Simulation summary

- La2Zn3Ge in Pmm2, Ag substituting for Zn (next to 2 Ge and 1 Zn), 1 in 12: r2SCAN unit cell dimension a 4.210 Å, b 4.363 Å, lattice constant c 7.704 Å, average nearest-neighbor distance at the 3-coordinate dopant site 2.636 Å, relative change in mean atomic volume 0.588 %
- RbHgTlCl6 in P312: r2SCAN unit cell dimension a 6.861 Å, lattice constant c 7.262 Å
- tetragonal copper cadmium germanium selenide, substitutional Li impurity at the Cd site, 1-in-4 replacement: r2SCAN unit cell dimension a 5.740 Å, lattice constant c 11.07 Å, average nearest-neighbor distance at the 4-coordinate dopant site 2.543 Å, relative change in mean atomic volume -1.298 %
- GaAlAs2 in P3m1, Be substituting for Al (site 3 of 3), 1 in 9: r2SCAN unit cell dimension a 3.975 Å, lattice constant c 19.71 Å, average nearest-neighbor distance at the 4-coordinate dopant site 2.295 Å, relative change in mean atomic volume -1.501 %
- ordered AlSb₀.₇₅P₀.₂₅ in #215, substitutional Si impurity at the Sb site, 8.33% Si doping: r2SCAN unit cell dimension a 5.967 Å, average nearest-neighbor distance at the 4-coordinate dopant site 2.448 Å, relative change in mean atomic volume -1.516 %
- orthorhombic magnesium silicon nitride, substitutional Mn impurity at the Si site, 1-in-8 replacement: HSE06 unit cell dimension a 5.322 Å, b 6.473 Å, lattice constant c 4.976 Å, average nearest-neighbor distance at the 4-coordinate dopant site 1.849 Å, relative change in mean atomic volume 1.351 %
- Ba₂MnO₃ (barium manganese oxide) in #15, substitutional La impurity at the Ba site (site 2 of 2), 1-in-8 replacement: r2SCAN (remark: not the ground state) unit cell dimension a 5.789 Å, b 11.51 Å, lattice constant c 12.60 Å, average nearest-neighbor distance at the 6-coordinate dopant site 2.534 Å, relative change in mean atomic volume -2.452 %
- Ba₃SiO in #62, substitutional S impurity at the O site, 1-in-8 replacement: r2SCAN unit cell dimension a 7.776 Å, b 10.86 Å, lattice constant c 7.584 Å, average nearest-neighbor distance at the 6-coordinate dopant site 3.011 Å, relative change in mean atomic volume 3.578 %
- NiCuIn4, (101) film, about 7 Å thick ({111} on the underlying cubic axes): PBEsol unit cell dimension a 4.364 Å, b 7.589 Å, average nearest-neighbor distance 2.647 Å, z_max − z_min of the atomic positions 5.444 Å
- HfTi₂O (hafnium titanium oxide), thin film exposing the (100) face, film thickness ~9 Å, plane indexed on the ordered lattice: PBEsol unit cell dimension a 2.988 Å, b 8.285 Å, average nearest-neighbor distance 2.106 Å, z_max − z_min of the atomic positions 7.149 Å
- kesterite-type Cu₂ZnGeTe₄, substitutional Ir impurity at the Cu site (site 2 of 2), 1-in-8 replacement: r2SCAN unit cell dimension a 6.038 Å, lattice constant c 12.01 Å, average nearest-neighbor distance at the 4-coordinate dopant site 2.537 Å, relative change in mean atomic volume 0.581 %
- Al₂WO₆ (aluminum tungsten oxide) in #136: r2SCAN unit cell dimension a 4.486 Å, lattice constant c 8.604 Å
- Ag₆Al intermetallic, thin film exposing the (101) face, around 9 Å thick, {771} surface in the parent cubic setting: PBEsol unit cell dimension a 2.918 Å, b 27.18 Å, average nearest-neighbor distance 2.720 Å, z_max − z_min of the atomic positions 7.978 Å
- ZrTaSi (zirconium tantalum silicide), thin film exposing the (001) face, film thickness ~7 Å, plane indexed on the ordered lattice: PBEsol unit cell dimension a 3.814 Å, average nearest-neighbor distance 2.721 Å, z_max − z_min of the atomic positions 4.802 Å
- TiV₅Sn₂ intermetallic in #115: r2SCAN unit cell dimension a 5.019 Å, lattice constant c 4.907 Å
- MgCd₂ZnTe₄ (magnesium cadmium zinc telluride) in #5, substitutional I impurity at the Te site (site 1 of 5), 1-in-16 replacement: r2SCAN unit cell dimension a 14.38 Å, b 6.462 Å, lattice constant c 12.94 Å, average nearest-neighbor distance at the 4-coordinate dopant site 3.036 Å, relative change in mean atomic volume 1.929 %
- La₂Cu₂O₅ (lanthanum copper oxide) in #55, substitutional Fe impurity at the Cu site, 1-in-8 replacement: r2SCAN unit cell dimension a 5.478 Å, b 10.53 Å, lattice constant c 3.909 Å, average nearest-neighbor distance at the 4-coordinate dopant site 1.921 Å, relative change in mean atomic volume 1.312 %
- GaAl5P4As2 in P3m1, In substituting for Ga, 1 in 4: r2SCAN unit cell dimension a 3.932 Å, lattice constant c 19.25 Å, average nearest-neighbor distance at the 4-coordinate dopant site 2.541 Å, relative change in mean atomic volume 0.975 %
- Hf₂TiTe₆ (hafnium titanium telluride) in #148: r2SCAN+D3(BJ) unit cell dimension a 6.772 Å, lattice constant c 20.12 Å
- Sr₂Au₃Ga₄Sb (strontium gold gallium antimonide) in #21, substitutional Si impurity at the Ga site (site 2 of 3), 1-in-12 replacement: PBEsol (remark: doubtful: the k-mesh, or the interpolation on it, may be too coarse) unit cell dimension a 6.291 Å, b 6.320 Å
- Cd₂HgSeTe₂ in #156: r2SCAN unit cell dimension a 4.549 Å, lattice constant c 22.23 Å
- ilmenite lithium niobate, substitutional Y impurity at the Nb site, 1-in-8 replacement: HSE06 (remark: doubtful: this method may have relaxed the cell to another structure than the given one) unit cell dimension a 5.385 Å, lattice constant c 14.88 Å, relative change in mean atomic volume 6.851 %
- AgIn₃Sn₂S₈ (silver indium tin sulfide) in #160: r2SCAN unit cell dimension a 7.978 Å, lattice constant c 18.17 Å
- NbRh intermetallic in #123, substitutional Pb impurity at the Nb site, 1-in-16 replacement: r2SCAN unit cell dimension a 2.862 Å, lattice constant c 3.851 Å, average nearest-neighbor distance at the 12-coordinate dopant site 2.867 Å, relative change in mean atomic volume 0.880 %